{"formula": "a vacancy of Mo beside a vacancy of Se in free-standing monolayer 2H-MoSe2", "xc": "r2SCAN+rVV10 + spin-orbit coupling", "remark": "such values missed their lab check", "transition level above valence band (-1/-2) [eV]": 1.66, "transition level below conduction band (-1/-2) [eV]": -0.20, "transition level relative to the vacuum level (-1/-2) [eV]": -3.82}
{"formula": "periclase (MgO)", "case": "interstitial Fe atom", "xc": "r2SCAN with HSE06 band edges", "remark": "a lower state may be missing; less sure for a partly filled d or f shell; an unsure finite-size correction; the host's gap may be too narrow", "transition level above valence band (+3/+2) [eV]": 1.39, "transition level below conduction band (+3/+2) [eV]": 5.15}
{"formula": "Cu interstitial embedded within the layer of free-standing monolayer InSe", "xc": "rev-vdW-DF2", "remark": "a shallow level, mostly set by the cell's size; depends on the cell's size; the same atoms are lower as another defect; its spin or shape changed in this method; such values missed their lab check", "transition level above valence band (+1/0) [eV]": 1.09, "transition level below conduction band (+1/0) [eV]": 0.37, "transition level relative to the vacuum level (+1/0) [eV]": -5.06}
{"formula": "beta-Si3N4", "case": "Zn-on-Si substitution, total spin moment of 2 μB in the 0 charge state and 1 μB in the -1 charge state", "xc": "HISS", "remark": "this method missed its lab check", "transition level above valence band (0/-1) [eV]": 1.09, "transition level below conduction band (0/-1) [eV]": 5.53}